## PaMnPb2S5 [Cmc21]
DFT-r2SCAN results
closest Mn–S contact distance: 2.36 Å
closest Pa–S contact distance: 2.73 Å
closest Pb–S contact distance: 2.84 Å

## PbNiSc [P-62m]
DFT-r2SCAN results
closest Ni–Pb contact distance: 2.69 Å
closest Sc–Ni contact distance: 2.88 Å

## Ir3Ni3Ta2 [Pmmm]
DFT-r2SCAN results
closest Ni–Ir contact distance: 2.62 Å
closest Ta–Ni contact distance: 2.64 Å

## Y6Fe2Sn [Immm]
DFT-r2SCAN results
smallest iron–iron separation d_min: 2.20 Å
closest Y–Fe contact distance: 2.86 Å
closest Y–Sn contact distance: 3.13 Å

## Ba2ReO6H [Cm]
DFT-r2SCAN results
closest O–H contact distance: 0.97 Å
closest Re–O contact distance: 1.77 Å
closest Ba–O contact distance: 2.67 Å

## GaAg2Mg [P4/mmm]
DFT-r2SCAN results
closest Ag–Ga contact distance: 2.82 Å
closest Mg–Ag contact distance: 2.84 Å

## Sc5ZnS8 [F-43m]
DFT-r2SCAN results
closest Zn–S contact distance: 2.37 Å
closest Sc–S contact distance: 2.44 Å

## ReMo3Nb4 [Pmmm]
DFT-r2SCAN results
closest Nb–Mo contact distance: 2.77 Å
closest Nb–Re contact distance: 2.77 Å

## Fr2UTe3 [C2/m]
r2SCAN+rVV10 results
closest U–Te contact distance: 3.10 Å
closest Fr–Te contact distance: 3.65 Å

## YTiNi2 [P4/mmm]
DFT-r2SCAN results
closest Ti–Ni contact distance: 2.54 Å
closest Y–Ni contact distance: 3.00 Å

## Ga3CoCa3 [C2/m]
DFT-r2SCAN results
closest Co–Ga contact distance: 2.43 Å
smallest gallium–gallium separation d_min: 2.59 Å
closest Ca–Ga contact distance: 3.03 Å
closest Ca–Co contact distance: 3.10 Å

## NiFeGe4 [I4/mcm]
DFT-r2SCAN results
closest Fe–Ge contact distance: 2.52 Å
closest Ni–Ge contact distance: 2.56 Å

## GaCs2Sb2 [Pnma]
r2SCAN+rVV10 results
closest Ga–Sb contact distance: 2.55 Å
closest Cs–Sb contact distance: 3.80 Å

## IrLiK3O4 [C2/c]
DFT-r2SCAN results
closest Ir–O contact distance: 1.91 Å
closest Li–O contact distance: 1.91 Å
closest K–O contact distance: 2.67 Å

## BiNaCs2 [P63/mmc]
r2SCAN+rVV10 results
closest Na–Bi contact distance: 3.38 Å
closest Cs–Bi contact distance: 3.96 Å

## Na2Ba2BiSb [P-6m2]
r2SCAN+rVV10 results
closest Na–Bi contact distance: 3.06 Å
closest Na–Sb contact distance: 3.06 Å
closest Ba–Sb contact distance: 3.74 Å

## C18H16BrN [P-1]
r2SCAN+rVV10 results
closest H–N contact distance: 1.01 Å
closest C–H contact distance: 1.08 Å
smallest carbon–carbon separation d_min: 1.33 Å
closest C–N contact distance: 1.38 Å
closest C–Br contact distance: 1.91 Å

## Ni3ZnSi2 [P6/mmm]
DFT-r2SCAN results
closest Ni–Si contact distance: 2.33 Å
closest Ni–Zn contact distance: 2.46 Å

## Cr2Nb4Ge3C3 [C2/c]
DFT-r2SCAN results
closest Cr–C contact distance: 2.08 Å
closest Nb–C contact distance: 2.17 Å
closest Cr–Ge contact distance: 2.61 Å

## Zn6AuAg [R-3]
DFT-r2SCAN results
smallest zinc–zinc separation d_min: 2.54 Å
closest Ag–Zn contact distance: 2.71 Å
closest Au–Zn contact distance: 2.73 Å

## Zr5Y [Amm2]
DFT-r2SCAN results
smallest zirconium–zirconium separation d_min: 3.18 Å
closest Y–Zr contact distance: 3.27 Å

## C20H14ClNO3 [P-1]
r2SCAN+rVV10 results
closest C–Cl contact distance: 1.74 Å

## FrLaSe2O8 [P-3]
DFT-r2SCAN results
closest Se–O contact distance: 1.62 Å
closest La–O contact distance: 2.40 Å
closest Fr–O contact distance: 3.39 Å

## BaSeF6 [R-3m]
DFT-r2SCAN results
closest Se–F contact distance: 1.93 Å
closest Ba–F contact distance: 2.98 Å